Simulation summary

1. PdNb2S4Se2 (C2/m): r2SCAN+D3(BJ)-ATM atomic volume 20.4 Å³/atom
2. ScNi2Al2 (P4/nmm), (100) surface, 7.6 Å film: r²SCAN specific surface energy 1.68 J/m2
3. tetragonal GaInZrSc (110) surface (P4mm), 4.3 Å thick: TASK (remark: doubtful) density of states N(E) averaged over approximately EF ± 0.2 eV 1.107 states/eV per atom
4. trigonal Pb2K2AsSb (P3m1): HSE06 formation energy -0.37 eV atom⁻¹
5. tetragonal CoRhW2 (I4/mmm), vanadium replacing W, 1/16 substitution: PBEsol density of states N(E) averaged over approximately EF ± 0.4 eV 0.632 states/eV per atom
6. hexagonal Sn2RhHf6 (P-62m): r²SCAN a-axis length 7.973 Å, lattice constant c 3.448 Å
7. rhombohedral Ga4InAsSb4 (R3m), Ga_{i}^{0} defect, supercell of 30 atoms: LDA density of states N(E) averaged over approximately EF ± 0.4 eV 0.135 states/eV per atom
8. trigonal Yb2CN2O2 (P-3m1): HSE06 density of states N(E) averaged over approximately EF ± 0.4 eV 0.775 states/eV per atom